compound	space group	case	method	remark	surface energy per unit area [J m⁻²]	experiment
hcp Zn	-	(0001)-oriented surface, film thickness 7.0 Å	MACE-MPA-0 (machine-learned potential)	-	0.3	surface energy = 0.575 J/m² (hcp, single crystal, (0001) face, cleavage)
AlCo<sub>2</sub>Pt	Pmmm, No. 47	(110)-oriented surface, film thickness 8.5 Å	SevenNet-l3i5 (machine-learned potential)	-	1.6	-
FeB-type YNi	Pnma	(001) surface, 13.5 Å film	DFT (PBEsol)	-	1.5	-
TiVGe2Si2	C2	(100) surface, 6.2 Å film	DFT (PBEsol)	-	1.8	-
FeMnTe<sub>2</sub>	P-3m1, No. 164	(10-10)-oriented surface, film thickness 7.0 Å	MACE-MPA-0 (machine-learned potential)	-	0.3	-
ScH2Cl	P6/mmm	(11-20) surface, 3.6 Å film	DFT (PBE)	-	0.3	-
AuInSn	R-3m, No. 166	(0001)-oriented surface, film thickness 15.3 Å	PBE+D3(BJ)	doubtful: it includes the strain energy of another functional's geometry	0.7	-
ordered Hf<sub>0.5</sub>Zr<sub>0.5</sub>Si	P2<sub>1</sub>/m, No. 11	(010)-oriented surface, film thickness 3.8 Å	PET-MAD-S 1.6 (machine-learned potential)	-	2.0	-